DFT results

monoclinic hafnium dioxide, Ba-F pair (Ba$_{\mathrm{Hf}}$–F$_{\mathrm{O}}$), charge 0, spin 1/2, on the O site with 3 Hf at a mean 2.08 Å, about C1 symmetry, nucleus: Hf with 7 O at 2.00 to 2.76 Å, 2.76 Å from the atom with the most spin / HSE06 (remark: this charge is never the stable one; the isotropic part lacks core polarization) / isotropic component of the ¹⁷⁷Hf hyperfine tensor -15.2 MHz / ¹⁷⁷Hf dipolar HFC A$_{dip}$ (A∥ = A$_{iso}$ + 2A_dip) 0.34 MHz